Simulation summary

monoclinic BiSb3Te3S3 [Cm], holes in the valence band / r2SCAN + spin-orbit coupling (remark: The undoped crystal's own electrons and holes change the coefficient by 10 μV/K or more up to 10¹⁸ per cm³ at 300 K, up to 10¹⁹ at 600 K and up to 10¹⁹ at 900 K, and the second set's often at heavier doping and lower temperature too. Those values, of which some even have their sign reversed, hang on the gap, and on giving electrons and holes the same relaxation time. r2SCAN usually makes a gap too narrow. HSE06 gives these bands a gap of 0.27 eV) / Seebeck coefficient S at T = 600 K and doping concentration 1e+18 cm⁻³: 57 uV/K / Seebeck coefficient S at T = 600 K and doping concentration 1e+19 cm⁻³: 200 uV/K / Seebeck coefficient S at T = 600 K and doping concentration 1e+20 cm⁻³: 140 uV/K / Seebeck coefficient S at T = 600 K and doping concentration 1e+21 cm⁻³: 65 uV/K
rhombohedral K4ZnAs2 [R-3m] / r2SCAN + spin-orbit coupling (remark: The undoped crystal's own electrons and holes change the coefficient by 10 μV/K or more up to 10¹⁸ per cm³ at 900 K, and the second set's often at heavier doping and lower temperature too. Those values hang on the gap, and on giving electrons and holes the same relaxation time. r2SCAN usually makes a gap too narrow. HSE06 gives these bands a gap of 1.41 eV) / Seebeck coefficient S of the undoped material at 900 K: -584 uV/K
hexagonal Ba2RhTaO6 [P63/mmc], 600 K / r2SCAN / phonon thermal conductivity along the a axis: 2.8 W/(m·K) / LTC along the b-axis: 2.8 W/(m·K) / lattice thermal conductivity along [001]: 2.5 W/(m·K)
Cs2CaF4 [I4/mmm] / r2SCAN / Frohlich constant for electrons: 4.77 / electron polaron binding energy: 165 meV / conduction-band polaron mass: 1.7 m_0 / averaged LO-phonon energy E_LO: 32 meV
rhombohedral Cu2Cr3GeS8 [R-3m] / r2SCAN / volume: 17.3 A^3/atom
Bi4Ta2O11 [P-1] / r2SCAN / static dielectric constant κ: 66.6
CdGa4As4S [R3m] / r2SCAN + spin-orbit coupling (remark: The undoped crystal's own electrons and holes change the coefficient by 10 μV/K or more up to 10¹⁸ per cm³ at 900 K, and the second set's often at heavier doping and lower temperature too. Those values hang on the gap, and on giving electrons and holes the same relaxation time. r2SCAN usually makes a gap too narrow. HSE06 gives these bands a gap of 1.17 eV) / a-axis Seebeck coefficient α_a (undoped, T = 600 K): -449 uV/K / a-axis Seebeck coefficient α_a (undoped, T = 900 K): -325 uV/K / Seebeck coefficient S_c of the undoped material at 600 K: -705 uV/K / Seebeck coefficient S_c of the undoped material at 900 K: -484 uV/K
rhombohedral BaCO3 [R3m] / r2SCAN / phonon free energy at 50 K: 93 meV per atom / phonon free energy at 100 K: 91 meV per atom / phonon free energy at 200 K: 78 meV per atom / phonon free energy at 298 K: 58 meV per atom / phonon free energy at 600 K: -34 meV per atom / phonon free energy at 1000 K: -206 meV per atom
HfNiSi [F-43m] / r2SCAN / square root of the per-axis mean-square displacement (MSD) of Hf at 0 K: 0.028 angstrom / square root of the per-axis mean-square displacement (MSD) of Ni at 0 K: 0.037 angstrom / square root of the per-axis mean-square displacement (MSD) of Si at 0 K: 0.045 angstrom
monoclinic Ca2V(HPO4)2(PO4)·H2O [C2/c] / r2SCAN+U and HSE06 / static dielectric constant κ: 8.6
hexagonal ZnMoN2 [P63/mmc] / r2SCAN / square root of the per-axis mean-square displacement (MSD) of Zn at 0 K: 0.043 angstrom / square root of the per-axis mean-square displacement (MSD) of Mo at 0 K: 0.027 angstrom / square root of the per-axis mean-square displacement (MSD) of N at 0 K: 0.050 angstrom
hocartite (Ag2FeSnS4) / r2SCAN and PBEsol+U / 11 component of the elastic stiffness tensor in Voigt notation: 73.0 GPa / 12 component of the elastic stiffness tensor in Voigt notation: 56.4 GPa / 13 component of the elastic stiffness tensor in Voigt notation: 53.1 GPa / 33 component of the elastic stiffness tensor in Voigt notation: 80.4 GPa / 44 component of the elastic stiffness tensor in Voigt notation: 21.1 GPa / 66 component of the elastic stiffness tensor in Voigt notation: 30.3 GPa
Ti3O3N2 [Cm] / r2SCAN (remark: signs depend on the cell's orientation) / e11 component of the piezoelectric stress tensor: 0.29 C m⁻² / e12 component of the piezoelectric stress tensor: 0.64 C m⁻² / e13 component of the piezoelectric stress tensor: 0.22 C m⁻² / e15 component of the piezoelectric stress tensor: 0.01 C m⁻² / e24 component of the piezoelectric stress tensor: 0.14 C m⁻² / e26 component of the piezoelectric stress tensor: 0.23 C m⁻²
monoclinic Mn2TiTe6 [C2/m] / r2SCAN+rVV10 / net spin moment: 0.70 μ_B/atom
monoclinic ordered CaSe0.2S0.8 [C2/m], 600 K / r2SCAN / third-order force as a percentage of the second-order force for classical thermal displacements: 24 / 100 × τ_4ph⁻¹/τ_total⁻¹ for heat-carrying modes: 16 / percent of lattice heat conduction due to interband phonon tunneling: 8
rhombohedral SnP2Se6 [R3], 300 K / r2SCAN+rVV10 / phonon thermal conductivity along the a axis: 2.9 W/(m·K) / LTC along the b-axis: 2.9 W/(m·K) / lattice thermal conductivity along [001]: 0.80 W/(m·K)